* bare, unpassivated (10-10) GaN, surface Ga atom (bonded to H and 3 N; 0.1 Å below the adsorbate-free surface's top heavy atom) beside reacted B2H6 (rearranged), coverage 1.01 per nm²: r2SCAN+rVV10 (remark: other products may be lower) bond length Ga-H 1.76 Å, shortest bond length Ga-N 1.90 Å, longest bond length Ga-N 1.91 Å